Simulation summary

compound & system & theory & electronic density of states near the Fermi level (within about 0.2 eV) [states/eV per atom] & largest on-site spin moment [μB] & largest orbital moment magnitude on any atom [μB] \\
\hline
ZrCo2Ga Heusler alloy & -2% isotropic strain within the (001) plane & PBEsol+SOC & 0.617 & 0.500 & 0.010 \\